Computed values

## MgSe4Zn3 [No. 215], light: 450, lifetime: 1, gap: HSE06, bands: semilocal
a photovoltaic cell's simulation (drift-diffusion, with HSE06's gap and AMSET on r2SCAN's bands) results
optical-to-electrical conversion efficiency under 450 nm laser irradiation: 63.0 %
open-circuit voltage (VOC) at a laser wavelength of 450 nm: 2.05 V
short-circuit current density Jsc normalized to laser irradiance at 450 nm: 360 mA/W
J–V curve fill factor at a laser wavelength of 450 nm: 85 %

## Li2InAlTe4 [I-4], light: 450, lifetime: 1, gap: HSE06, bands: semilocal
a photovoltaic cell's simulation (drift-diffusion, with HSE06's gap and AMSET on r2SCAN's bands) results
optical-to-electrical conversion efficiency under 450 nm laser irradiation: 58.7 %
open-circuit voltage (VOC) at a laser wavelength of 450 nm: 1.89 V
short-circuit current density Jsc normalized to laser irradiance at 450 nm: 358 mA/W
J–V curve fill factor at a laser wavelength of 450 nm: 87 %